DFT results

When Ru in an interstitial position (Ru(i)) in diamond cubic elemental silicon (charge -1, spin 1/2, about D2d symmetry, nucleus: Ru with 10 Si at 2.44 to 2.73 Å, part of the defect and with the most spin) is calculated with DD-PBE0 on HSE06 geometries, the net spin within the atom's Voronoi cell is 0.524 electrons.